- S$_7$O$_6$F$_{30}$ in R-3: r2SCAN+rVV10 atomic volume 11.0 A^3/atom
- TaTiPtAl3 in P-6m2: DFT (r2SCAN) ρ 9.040 g cm⁻³, nearest-neighbor distance averaged over all atoms 2.633 Å
- Ti$_3$V$_3$Ir$_2$ in R32: MACE-MPA-0 (machine-learned potential) ΔH$_f$ -0.52 eV atom⁻¹
- scandium thiophosphate in P-1, -2.25% biaxial strain in the (001) plane, other dimensions held: DFT (LDA) m$_e$* 0.92 mₑ
- Sn2GeZnS4 in Pm: r2SCAN+rVV10 m$_e$* 0.70 mₑ
- InSbO4 in Cmcm: PET-OMat-S (machine-learned potential) atomic volume 15.2 A^3/atom
- C$_2$As$_2$F$_{12}$N$_2$Te$_4$ in P2$_1$/c, at 2 GPa: DFT (LDA) theoretical E$_g$^dir 1.521 eV
- Os$_2$As$_2$TeSe in P-1: DFT-PBEsol ΔH$_f$ -0.21 eV atom⁻¹
- MgV2Se4 in C2/m: PET-OMat-S (machine-learned potential) minimum optical phonon frequency ω$_{min}$ at the Γ point (imaginary modes negative) 100.3 cm^-1
- Pt$_4$Fe$_4$Ga in I4/mmm: DFT-PBEsol incompressibility 217 GPa
- Sr2IrPtSi2 in P-4m2: PET-OMat-S (machine-learned potential) (remark: without LO-TO splitting) top zone-centre optical mode 360 cm^-1
- Nb$_4$W$_2$CoCu in R-3m: SevenNet-0 (machine-learned potential) (remark: without LO-TO splitting) top zone-centre optical mode 211 cm^-1
- monoclinic Nb$_6$C$_5$ in C2/m: DFT (r2SCAN) ΔH$_f$ -0.75 eV atom⁻¹
- Cd$_4$Ag$_4$Bi$_3$Sb in I4mm, on the lattice of Mg4Ag4Bi3Sb: DFT-PBEsol nearest-neighbor distance averaged over all atoms 2.902 Å, mean distance between the cadmium site and the 9 closest atoms 3.023 Å
- TaFe4Cd in F-43m: DFT (LDA) net magnetization 0.86 μB/atom
- Cr$_2$TaNb$_2$N$_5$ in P1: PET-OMat-S (machine-learned potential) ΔH$_f$ -0.76 eV atom⁻¹